Calculated properties

Crystal  System  Functional  Al Hirshfeld charge [e]
gaseous AlMe2(PH3)⁻  singlet, in loosely held pieces, anion of: dimethyl(phosphine)aluminium  ωB97X-D3(BJ)  -0.09